At the r²SCAN ΔSCF on r²SCAN+rVV10 geometries level, a C atom (bonded to O and 3 C; C-O 1.42 Å, C-C 1.53 Å) of intact adsorbed Hf(OtBu)4 on bare Mo(110) (coverage 0.65 per nm²) (remark: not checked against measurements) shows an initial-state part of the C 1s shift (relative to C bonded to O and 3 C in gaseous Hf(OtBu)4, after adding the adsorbate-free surface's work function) of 1.33 eV.
At the r²SCAN ΔSCF on r²SCAN+rVV10 geometries level, a C atom (in C3H9Si; bonded to 3 H and Si; one of 3 alike) of the adsorbed product of the step N-H* + SiMe3(NMe2) → N-SiMe3* + HNMe2 on aminated monoclinic HfO2(001), with 3.8 bridging NH2 and 3.8 bridging OH per nm² (coverage 0.95 per nm²) (remark: not checked against measurements; the surface is metastable, as it has a lower form; the product may have lower forms) shows an initial-state part of the C 1s shift (relative to C bonded to 3 H and Si in gaseous SiMe3(NMe2)) of -0.21 eV.
According to r²SCAN ΔSCF on r²SCAN+rVV10 geometries, a C atom (bonded to 2 H and 2 C) of intact adsorbed EtCOOH on Ir(111)-(2×2) with 0.25 ML of O in fcc sites (coverage 0.98 × 10¹⁴ cm⁻²) (remark: not checked against measurements; at best metastable, as a reacted form is lower) has an initial-state part of the C 1s shift (relative to C bonded to 2 H and 2 C in gaseous EtCOOH, after adding the adsorbate-free surface's work function) of 1.18 eV.
At the r²SCAN ΔSCF on r²SCAN+rVV10 geometries level, a C atom (bonded to 3 H and C; one of 2 alike) of intact adsorbed iPrOH on bare hexagonal La2O3(0001) surface (coverage 0.83 × 10¹⁴ cm⁻²) (remark: not checked against measurements) shows an initial-state part of the C 1s shift (relative to C bonded to 3 H and C in gaseous iPrOH, a mean over 2 such atoms) of -0.05 eV.
According to r²SCAN ΔSCF on r²SCAN+rVV10 geometries, a C atom (in C13H17HfO; bonded to 3 C and Hf; one of 2 alike) of reacted Hf(MeCp)2Me(OMe) (split into C13H17HfO (on O) and CH3 (on Cu)) on bare Cu2O(111) (coverage 0.81 per nm²) (remark: not checked against measurements; another termination may be more stable; the surface is metastable, as it has a lower form; includes a rearrangement of the slab; other products may be lower) has an initial-state part of the C 1s shift (relative to C bonded to 3 C and Hf in gaseous Hf(MeCp)2Me(OMe)) of 1.33 eV.
According to r²SCAN ΔSCF on r²SCAN+rVV10 geometries, a C atom (bonded to O and 2 C; one of 2 alike) of intact adsorbed acetylacetone (enol) on dried amorphous SiO2, with strained, exposed Si and 1.4 free OH per nm² (coverage 0.69 per nm²) (remark: not checked against measurements; one small patch, and a learned potential made the glass; the surface is metastable, as it has a lower form; at best metastable, as a reacted form is lower) has an initial-state part of the C 1s shift (relative to C bonded to O and 2 C in gaseous Hacac, C-O 1.25 Å, C-C 1.43 to 1.50 Å) of 1.98 eV.
According to r²SCAN ΔSCF on r²SCAN+rVV10 geometries, a C atom (bonded to 3 H and As; one of 3 alike) of intact adsorbed AsMe3 on clean (111) surface of copper (coverage 1.14 × 10¹⁴ cm⁻²) (remark: not checked against measurements) has an initial-state part of the C 1s shift (relative to C bonded to 3 H and As in gaseous AsMe3, after adding the adsorbate-free surface's work function) of 1.56 eV.
According to r²SCAN ΔSCF on r²SCAN+rVV10 geometries, a C atom (bonded to H, 2 C and Hf; one of 5 alike) of intact adsorbed HfCp(NMe2)3 on bare Pd(111) (coverage 0.95 per nm²) (remark: not checked against measurements) has an initial-state part of the C 1s shift (relative to C bonded to H, 2 C and Hf in gaseous HfCp(NMe2)3, after adding the adsorbate-free surface's work function) of 2.08 eV.